First-principles data

Co<sub>2</sub>AsTe [P-6m2] by r²SCAN => d<sub>NN</sub>(Co–Co) 2.36 Å, d<sub>NN</sub>(Co–As) 2.53 Å, d<sub>NN</sub>(Co–Te) 2.62 Å
C10H16Cl2N2O4 [P21/c] by r2SCAN+rVV10 => d<sub>NN</sub>(H–N) 1.04 Å, d<sub>NN</sub>(C–H) 1.09 Å, d<sub>NN</sub>(C–O) 1.24 Å, d<sub>NN</sub>(C–C) 1.39 Å, d<sub>NN</sub>(C–Cl) 1.74 Å
Hf<sub>3</sub>Pd<sub>2</sub>Ga<sub>4</sub> [C2/m] by r²SCAN => d<sub>NN</sub>(Pd–Ga) 2.52 Å, d<sub>NN</sub>(Hf–Ga) 2.82 Å
VFe<sub>4</sub>Ir<sub>15</sub> [P4/mmm] by r²SCAN => d<sub>NN</sub>(Fe–Ir) 2.67 Å, d<sub>NN</sub>(Ir–Ir) 2.67 Å, d<sub>NN</sub>(V–Ir) 2.67 Å
NiAl<sub>2</sub> [I4/mmm] by r²SCAN => d<sub>NN</sub>(Ni–Al) 2.40 Å
Au<sub>2</sub>TiAl [Fm-3m] by r²SCAN => d<sub>NN</sub>(Au–Al) 2.78 Å, d<sub>NN</sub>(Au–Ti) 2.78 Å
Na<sub>3</sub>YBi<sub>2</sub>Se<sub>6</sub> [C2/m] by r2SCAN+rVV10 => d<sub>NN</sub>(Y–Se) 2.88 Å, d<sub>NN</sub>(Bi–Se) 2.93 Å, d<sub>NN</sub>(Na–Se) 2.99 Å
Mg<sub>3</sub>TiNi<sub>4</sub> [P4/mmm] by r²SCAN => d<sub>NN</sub>(Ti–Ni) 2.51 Å, d<sub>NN</sub>(Mg–Ni) 2.62 Å
C<sub>16</sub>H<sub>15</sub>F<sub>3</sub>N<sub>2</sub>S [P-1] by r2SCAN+rVV10 => d<sub>NN</sub>(H–N) 1.01 Å, d<sub>NN</sub>(C–H) 1.08 Å, d<sub>NN</sub>(C–F) 1.34 Å, d<sub>NN</sub>(C–N) 1.34 Å, d<sub>NN</sub>(C–C) 1.39 Å, d<sub>NN</sub>(C–S) 1.69 Å
Ac<sub>2</sub>C<sub>2</sub>I [C2/c] by r2SCAN+rVV10 => d<sub>NN</sub>(C–C) 1.36 Å, d<sub>NN</sub>(Ac–C) 2.52 Å, d<sub>NN</sub>(Ac–I) 3.57 Å
CaCu<sub>2</sub>Al<sub>2</sub> [I4/mmm] by r²SCAN => d<sub>NN</sub>(Cu–Cu) 2.47 Å, d<sub>NN</sub>(Cu–Al) 2.49 Å, d<sub>NN</sub>(Ca–Cu) 3.14 Å
Lu<sub>2</sub>Pd<sub>2</sub>O<sub>7</sub> [Fd-3m] by r²SCAN => d<sub>NN</sub>(Pd–O) 2.00 Å, d<sub>NN</sub>(Lu–O) 2.17 Å
Bi<sub>5</sub>CoFe<sub>4</sub>O<sub>15</sub> [P1] by r2SCAN+U => d<sub>NN</sub>(Co–O) 1.75 Å, d<sub>NN</sub>(Fe–O) 1.84 Å, d<sub>NN</sub>(Bi–O) 2.20 Å
CaCeBr<sub>6</sub> [C2/m] by r2SCAN+rVV10 => d<sub>NN</sub>(Ce–Br) 2.77 Å, d<sub>NN</sub>(Ca–Br) 2.88 Å
KEuP<sub>4</sub>O<sub>12</sub> [P2<sub>1</sub>/c] by r²SCAN => d<sub>NN</sub>(P–O) 1.48 Å, d<sub>NN</sub>(Eu–O) 2.33 Å, d<sub>NN</sub>(K–O) 2.75 Å
Mg<sub>8</sub>GaSn<sub>2</sub> [C2/m] by r²SCAN => d<sub>NN</sub>(Mg–Ga) 2.81 Å, d<sub>NN</sub>(Mg–Sn) 2.94 Å